1. aqueous [Ce(SO3)(H2O)7]⁺, capped square antiprismatic, doublet, ligand bound by 2 O; ligand, in any protonation state: sulfite: B3LYP-D4/C-PCM with no outer waters shortest bond length from Ce to the ligand's O 2.461 Å, longest bond length from Ce to the ligand's O 2.592 Å, shortest bond length from Ce to water 2.601 Å, longest bond length from Ce to water 2.661 Å